According to HSE06 on r²SCAN+rVV10 geometries, a freestanding ZrO₂ membrane with (001) faces and 2 cation layers, derived from the polar oIII polymorph (Pca2_1) (1 by 2 cell, polar axis c, positive face gains and negative face loses 1 O²⁻ per 53 Å² cell, face names follow the film's polarization when cut) (remark: not checked against measurements; the film left that phase as it relaxed, and what it became depends on the search; rough, as the bare film leaves this phase) has an energy change from the bare film (per pair of charges put on the faces, negative if favorable) of 0.300 eV.